Computed values

crystal & case & method & remark & result \\
\hline
silicon (100) surface in the 2×1 reconstruction with one hydrogen atom bonded to each dimer atom & surface Si atom (bonded to 3 Si, and to Si of the adsorbate; level with the adsorbate-free surface's top heavy atom) beside the adsorbed product of the step Si-H* + Si(nPr)Cl3 → Si-Si(nPr)Cl2* + HCl, θ = 0.85 nm⁻² & r2SCAN+rVV10 & the product may have lower forms & shortest Si–Si bond length 2.36 Å; length of the longest silicon–silicon bond 2.41 Å; length of the Si–Si bond to the adsorbate 2.34 Å \\
clean (001) face of TiSi$_2$ in the C54 structure & surface Si atom (bonded to 2 Si and 4 Ti, and to Si of the adsorbate; 0.1 Å above the adsorbate-free surface's top heavy atom) beside reacted SiHCl3 (split into Cl2HSi (on Si and Ti) and Cl (on Ti)), θ = 0.64 nm⁻² & r2SCAN+rVV10 & the thin slab distorts; the surface is metastable, as it has a lower form; other products may be lower & shortest Si–Si bond length 2.55 Å; length of the longest silicon–silicon bond 2.56 Å; min. Si-Ti bond distance 2.64 Å; maximum Si–Ti bond length 2.94 Å; length of the Si–Si bond to the adsorbate 2.33 Å \\